Computed values

GGA-PBEsol gives LaCmBr₃Cl₃ in P6̄, #174 ((1,1) superlattice) (remark: doubtful) an average electron effective mass of 8.67 m₀.

MS1 predicts that Al₂Te₃ (dialuminum tritelluride) in I4₁md, #109 has an average electron effective mass of 0.41 m₀.

mTASK predicts that wurtzite MgS in P63mc has an average electron effective mass of 0.33 m₀.

GGA-PBEsol predicts that BaGaSnH in P3m1 (remark: doubtful: the gap is so narrow that the bands may be inverted) has an average electron effective mass of 0.02 m₀.

optB88-vdW gives Pt₃Rb₂Se₄ in Fmmm, #69 an average electron effective mass of 0.67 m₀.

r²SCAN predicts that ZnMnSr₂O₂SeS in P3m1, #156 ((1,1) superlattice) has an average electron effective mass of 0.23 m₀.

GGA-PBEsol gives Mg2Zn4S4TeSe in Cm an average electron effective mass of 0.17 m₀.

MVS gives CrVO4-type indium orthovanadate an average electron effective mass of 2.77 m₀.

GGA-PBEsol predicts that Ba₃STeSe in P2/m, #10 ((1,1) superlattice) (remark: doubtful) has an average electron effective mass of 0.37 m₀.

r²SCAN gives BiK₂SbS₂Te₂ in P2₁/m, #11 ((2,2) superlattice) an average electron effective mass of 0.21 m₀.

HISS+SOC predicts that AuAgSr₂Ba₂O₄F₂ in Cm, #8 ((2,2) superlattice) (remark: doubtful) has an average electron effective mass of 0.81 m₀.

r²SCAN predicts that ordered Sr₀.₅Ca₀.₅O in R3̄m, #166 ((2,2) superlattice) has an average electron effective mass of 0.55 m₀.

TPSS gives Al2SeSBrCl in Pm (2 + 2 superlattice) an average electron effective mass of 0.42 m₀.

vdW-DF3-opt2 gives Y₂SrSe₂S₂ in P2, #3 ((2,2) superlattice) an average electron effective mass of 0.45 m₀.

SCAN+rVV10 predicts that chalcopyrite magnesium silicon diphosphide in I4̄2d, #122 has an average electron effective mass of 0.34 m₀.

HSE predicts that ordered ZnSe₀.₅S₀.₅ in P4̄m2, #115 ((3,3) superlattice) has an average electron effective mass of 0.16 m₀.